the gas-phase abstraction Pt(MeCp)(CH3)3 + H → Pt(MeCp)(CH2)(CH3)2 + H2
functional: PW6B95-D3(BJ)//ωB97X-D3(BJ)
remark: the same calculation in ωB97M-V missed its lab check on activation energies
activation enthalpy at 298 K (from separated reactants, doublet path): 18.4 kJ/mol

Cu (Fm-3m), cleavage along a (111) plane doped with Li at Cu sites, lithium sheet concentration 4.52/nm², equivalent to 1 in every 4 primitive planar cells, neutral supercell, split at an interlayer distance of 2.06 Å
functional: PBEsol on rescaled r²SCAN geometries
remark: not checked against measurements
relaxed work of separation (both faces together): 3.00 J/m²